DFT results

Zr3RuZn2 (P-3m1); DFT-r2SCAN; wavelength (dip in reflectance): 440 nm; reflectance (dip in reflectance): 45 %